First-principles data

HSE06 hybrid DFT predicts that the (101) surface of Zr5Al3 [I4/mcm] (9.6 Å film) has a work function of 3.7 eV. When Zr5Al3 (phase not stated) is measured, the work function is 3 eV (1550 K, approximate).

DFT (PBEsol) predicts that a (10-11)-oriented trigonal Ga2BaGe2 surface [#164] (10.0 Å thick film) (remark: doubtful) has a work function of 3.5 eV.

r2SCAN meta-GGA predicts that a (010)-oriented monoclinic ZnNiRh4 surface [#12] (11.8 Å thick film) has a work function of 4.3 eV.

DFT (PBEsol) gives a (001)-oriented monoclinic PtCaGe surface [#14] (7.0 Å thick film) a work function of 3.9 eV.

BLYP gives a (11-20)-oriented hexagonal Ni4CaBaGe2 surface [#187] (10.2 Å thick film) a work function of 2.9 eV.

r2SCAN+rVV10 gives a 2D form of monoclinic MoTaS2Te2 [#6] (thickness 1 layer) (remark: doubtful) a work function of 5.0 eV.

HSE06 hybrid DFT gives a (101)-oriented tetragonal In4Ca9 surface [#87] (9.8 Å thick film) a work function of 2.6 eV.

vdW-DF-cx predicts that a (001)-oriented monoclinic SnVS4 surface [#14] (9.3 Å thick film) has a work function of 4.9 eV.

vdW-DF3-opt2 gives a (100)-oriented orthorhombic PdV surface [#62] (4.6 Å thick film) a work function of 4.9 eV.

DFT (PBEsol) gives a (010)-oriented monoclinic Sn2Pd2La surface [#12] (6.8 Å thick film) a work function of 4.1 eV.

optPBE-vdW predicts that a (001)-oriented monoclinic RuCoP2 surface [#11] (17.3 Å thick film) has a work function of 5.3 eV.

DFT (PBEsol) predicts that a (110)-oriented orthorhombic Ni5Fe surface [#47] (4.0 Å thick film) has a work function of 5.1 eV.

HSE06 hybrid DFT gives the (110) surface of TiV3 [Cmcm] (9.9 Å film) a work function of 3.4 eV.

SOGGA predicts that a (100)-oriented tetragonal ZrScSi surface [#129] (16.0 Å thick film) has a work function of 3.4 eV.

HISS+SOC gives a (100)-oriented orthorhombic Pd2Ta surface [#71] (4.3 Å thick film) (remark: doubtful) a work function of 4.6 eV.

DFT (PBEsol) gives the (101) surface of Ti5In4Ga [P4/mmm] (11.6 Å film) a work function of 3.8 eV.

HSE06 hybrid DFT gives a (10-10)-oriented hexagonal Ga3CoZr2 surface [#194] (4.5 Å thick film) a work function of 3.7 eV.

DFT (PBEsol) gives a (110)-oriented cubic InFe2Nb surface [#225] (8.6 Å thick film) a work function of 4.6 eV.

HSE06 hybrid DFT gives a (10-10)-oriented hexagonal Ni2Ca surface [#194] (8.6 Å thick film) a work function of 2.8 eV.

r2SCAN meta-GGA predicts that Bi substituting for Te in a sheet of TaWS3Te (1 in 6) (remark: doubtful) has a work function of 5.8 eV.

HISS predicts that a (100)-oriented monoclinic Ti4CO5 surface [#12] (18.3 Å thick film) has a work function of 3.1 eV.

DFT (PBEsol) predicts that a (100)-oriented monoclinic Ni5RhTi6 surface [#12] (6.4 Å thick film) has a work function of 4.0 eV.

HSE03 gives a (110)-oriented tetragonal SnVTi2 surface [#123] (9.3 Å thick film) a work function of 4.6 eV.

r2SCAN+SOC gives a (10-10)-oriented hexagonal Ru3Sc3Ge2Si surface [#189] (17.9 Å thick film) a work function of 4.0 eV.

v2-sregTM predicts that a (110)-cut slab of AuY2Mg (roughly 8 Å in thickness, outermost Au sites occupied by Pd) has a work function of 3.5 eV.

r2SCAN+SOC predicts that a (101)-oriented tetragonal WNb2Si2 surface [#127] (9.3 Å thick film) has a work function of 4.0 eV.

WC predicts that a (0001)-oriented hexagonal Sn3In surface [#194] (8.2 Å thick film) has a work function of 3.7 eV.

MGGAC gives a (110)-oriented tetragonal CuPdTiHf surface [#99] (9.1 Å thick film) a work function of 4.4 eV.

HSE06 hybrid DFT gives a (11-20)-cut slab of La3Ba (roughly 11 Å in thickness, outermost Ba sites occupied by Ca) a work function of 2.9 eV.

vdW-DF-cx gives a (100)-cut slab of Nb2HfSi2 (around 10 Å in thickness, indices relative to the ordered structure's axes, outermost Nb exchanged for Ti) a work function of 3.7 eV.

DFT (PBEsol) gives a (11-20)-oriented rhombohedral AlZnCu2Sc4 surface [#166] (9.3 Å thick film) a work function of 3.7 eV.

DFT (PBEsol) predicts that a (010)-oriented monoclinic ZnLa2Si surface [#11] (4.1 Å thick film) has a work function of 2.5 eV.